Calculations on Zr3Cu2Ga4 (space group C2/m) with r2SCAN yield a density of states at the Fermi level of 0.38 per eV per atom.

With r2SCAN, we obtain for PdAuSn₆ (space group C2/m) a heat of formation of -0.08 eV/atom.

Calculations on CuMgAs₂O₇ (space group P2₁/c) with r²SCAN+U yield an As–O nearest-neighbor distance of 1.65 angstrom, a Cu–O nearest-neighbor distance of 1.93 angstrom and a Mg–O nearest-neighbor distance of 2.03 angstrom.

Calculations on AsTeSe₃ (space group P2₁/m) with HSE06 yield a calculated VBM–CBM gap of 0.00 eV.